When Ag2 Pu1 Rb2 S4 [C2/m] is calculated with r2SCAN+rVV10, the volume is 25.0 Å³ per atom.